First-principles data

At the DFT (r2SCAN) level, C15 HfCo2 (Fd-3m) shows an average QTAIM charge of Hf of 1.42 e and an average QTAIM charge of Co of -0.71 e.

According to DFT (r2SCAN), orthorhombic SrAg7Zn5 (Imm2, no. 44) has an average QTAIM charge of Sr of 1.39 e, an average QTAIM charge of Ag of -0.26 e and an average QTAIM charge of Zn of 0.09 e.

At the DFT (r2SCAN) level, Sr2Au4Zn3Ge (P-4m2) shows an average QTAIM charge of Sr of 1.46 e, an average QTAIM charge of Au of -0.97 e, an average QTAIM charge of Zn of 0.31 e and an average QTAIM charge of Ge of 0.03 e.

According to DFT (r2SCAN), LaYO3 (C2) has an average QTAIM charge of La of 2.09 e, an average QTAIM charge of Y of 2.22 e and an average QTAIM charge of O of -1.44 e.